{"formula": "zinc-blende BP", "sg": "F-43m", "case": "Pt on B's site", "xc": "HSE06 hybrid DFT", "distance from the Pt atom to its nearest neighbour, P (charge 0) [Å]": 2.19, "displacement of the Pt atom from the lattice site (charge 0) [Å]": 0.23, "distance from the Pt atom to its nearest neighbour, P (charge -1) [Å]": 2.19, "displacement of the Pt atom from the lattice site (charge -1) [Å]": 0.18}